First-principles data

compound	method	remark	ΔE_max of the proposed path vs. adsorbed reactant [eV]
surface reaction cyclo[CH(SiI2)CHCHCHCH](ads) → cyclo[CH(SiI)CHCHCHCH](ads) + I(ads) on CoSi2(110) with mixed Co/Si termination	rev-vdW-DF2	this method missed its lab check; no saddle, as the path falls straight to the products; the top lies below the separated reactants or products	-0.01